Task: estimate the r²SCAN+rVV10 result for the band of the rock of PH2 bonded to Ge (one mode per cell) at the reacting site after the step PH3(g) → PH2* + H* (at the two atoms of one dimer (bare Ge and bare Ge)) on bare Si(001)-2×1 (2.4 nm² cell) (remark: the product may have lower forms).
Answer: harmonic vibrational wavenumber ν̃ 688 1/cm and harmonic frequency with H replaced by D 494 1/cm

Task: estimate the PBEsol at r²SCAN's lattice result for C substituting for O paired with C substituting for O in hafnium zirconate (Pc) (polar orthorhombic phase, Hf and Zr in alternate (001) planes, charge -2, at a 4-fold site of O and a 3-fold site of O, C1 symmetry, local vibrational mode: the highest of 2, mainly a stretch of C-C) (remark: its lab check passed, but had no case like this).
Answer: ω_harm 1029 1/cm

Q: What does RPBE at r²SCAN's lattice give for a N self-interstitial in hexagonal gallium mononitride (charge +1, Cs symmetry, local vibrational mode: the highest of 2, mainly a stretch of N-N)?
A: The ω_harm is 1485 1/cm.

Task: estimate the PBEsol at r²SCAN's lattice result for C on O's site next to C on O's site in monoclinic HfO2 (P21/c) (charge 0, at a 4-fold site of O and a 3-fold site of O, C1 symmetry, local vibrational mode: the only one, mainly a stretch of C-C) (remark: its lab check passed, but had no case like this).
Answer: ω_harm 1317 1/cm

Task: estimate the RPBE at r²SCAN's lattice result for an O self-interstitial in quartz (silicon(IV) oxide) (P3221) (charge 0, C1 symmetry, local vibrational mode: the 2nd highest of 2, mainly a stretch of Si-O, in a phonon gap) (remark: its lab check passed, but had no case like this; may lie within the host's longitudinal optical band).
Answer: ω_harm 865 1/cm

Task: estimate the PBEsol at r²SCAN's lattice result for the H interstitial in cubic aluminium arsenide (charge -1, C2v symmetry, local vibrational mode: the highest of 4) (remark: the cell may be too small).
Answer: vibrational wavenumber in the harmonic approximation using a cell with 64 sites and a single k point 1069 1/cm

Q: What does r²SCAN+rVV10 give for a gain peak (mostly the C-H stretch of CH3 bonded to N) in the infrared difference spectrum (after less before, reacting groups only, field normal to the surface, 20 cm-1 line width) of the step N-H* + SiMe2(NMe2)2 → N-SiMe(NMe2)2* + CH4 on β-Si3N4(0001) functionalized with NH2 at 6.0/nm² and NH at 6.0/nm² (1.5 nm² cell) (remark: such values missed their lab check in r2SCAN+rVV10; the product may have lower forms)?
A: The harmonic vibrational wavenumber ν̃ is 2923 1/cm.

Task: estimate the ωB97X-D3(BJ) result for gaseous TiOCl (name: chlorooxotitanium).
Answer: mode 1 harmonic frequency (3 modes sorted low to high) 109 1/cm, mode 2 harmonic frequency (3 modes sorted low to high) 403 1/cm and mode 3 harmonic frequency (3 modes sorted low to high) 1077 1/cm

Task: estimate the ωB97X-D3(BJ) result for gaseous SbH3 (name: antimony trihydride).
Answer: mode 1 harmonic frequency (6 modes sorted low to high) 829 1/cm, mode 2 harmonic frequency (6 modes sorted low to high) 871 1/cm, mode 3 harmonic frequency (6 modes sorted low to high) 872 1/cm, mode 4 harmonic frequency (6 modes sorted low to high) 2020 1/cm, mode 5 harmonic frequency (6 modes sorted low to high) 2022 1/cm and mode 6 harmonic frequency (6 modes sorted low to high) 2022 1/cm

Q: What does r²SCAN give for the H interstitial in rutile titanium(IV) oxide (charge +1, Cs symmetry, local vibrational mode: the highest of 2, mainly a stretch of O-H) (remark: the perfect host has unstable modes in r2SCAN)?
A: The ω_harm is 3527 1/cm, the harmonic LVM frequency ω after D-for-H substitution at the defect is 2566 1/cm and the harmonic LVM frequency with one ¹⁶O located 0.98 Å from the defect H replaced by ¹⁸O is 3516 1/cm.

Task: estimate the GGA-PBEsol result for the band of the O-H stretch of OH bonded to two Al (the higher in wavenumber of 2 such; 3 modes per cell) at the reacting site before the step O-H* + SiMe3Cl → O-SiMe3* + HCl on hydroxylated α-Al2O3(0001), with 15.3 bridging OH per nm² (1.4 nm² cell) (remark: such values missed their lab check in r2SCAN+rVV10).
Answer: harmonic band position averaged over modes with intensities as weights 3757 1/cm

Task: estimate the ωB97X-D3(BJ) result for gaseous NiF3 (name: nickel trifluoride).
Answer: mode 1 harmonic frequency (6 modes sorted low to high) 77 1/cm, mode 2 harmonic frequency (6 modes sorted low to high) 151 1/cm, mode 3 harmonic frequency (6 modes sorted low to high) 175 1/cm, mode 4 harmonic frequency (6 modes sorted low to high) 620 1/cm, mode 5 harmonic frequency (6 modes sorted low to high) 654 1/cm and mode 6 harmonic frequency (6 modes sorted low to high) 735 1/cm

Task: estimate the ωB97X-D3(BJ) result for gaseous SnCl3⁺ (singlet, cation of: tin trichloride).
Answer: mode 1 harmonic frequency (6 modes sorted low to high) 106 1/cm, mode 2 harmonic frequency (6 modes sorted low to high) 106 1/cm, mode 3 harmonic frequency (6 modes sorted low to high) 112 1/cm, mode 4 harmonic frequency (6 modes sorted low to high) 412 1/cm, mode 5 harmonic frequency (6 modes sorted low to high) 481 1/cm and mode 6 harmonic frequency (6 modes sorted low to high) 481 1/cm

Q: What does GGA-PBEsol give for the band of the bend of GeH bonded to three Ge (4 modes per cell) at the reacting site after the step SiH3CH3(g) → SiH2CH3* + H* (at two bonded surface atoms (bare Ge and bare Ge)) on H/Ge(110) (H-capped everywhere but the reacting site) (1.4 nm² cell) (remark: the product may have lower forms)?
A: The harmonic band position averaged over modes with intensities as weights is 545 1/cm.

Task: estimate the ωB97X-D3(BJ) result for gaseous RuH(CO)⁺ (triplet, cation of: carbonylhydridoruthenium).
Answer: mode 1 harmonic frequency (6 modes sorted low to high) 366 1/cm, mode 2 harmonic frequency (6 modes sorted low to high) 379 1/cm, mode 3 harmonic frequency (6 modes sorted low to high) 460 1/cm, mode 4 harmonic frequency (6 modes sorted low to high) 680 1/cm, mode 5 harmonic frequency (6 modes sorted low to high) 2206 1/cm and mode 6 harmonic frequency (6 modes sorted low to high) 2266 1/cm

Task: estimate the r²SCAN result for the H interstitial paired with P substituting for Ge in zinc blende SiGe (F-43m) (an ordered alloy, charge 0, C3v symmetry, local vibrational mode: the 3rd highest of 4, 2-fold degenerate).
Answer: ω_harm 436 1/cm and vibrational wavenumber in the harmonic approximation using a cell with 64 sites and a single k point 442 1/cm

Q: What does ωB97X-D3(BJ) give for gaseous TiOI (name: iodooxotitanium)?
A: The mode 1 harmonic frequency (3 modes sorted low to high) is 83 1/cm, the mode 2 harmonic frequency (3 modes sorted low to high) is 268 1/cm and the mode 3 harmonic frequency (3 modes sorted low to high) is 1082 1/cm.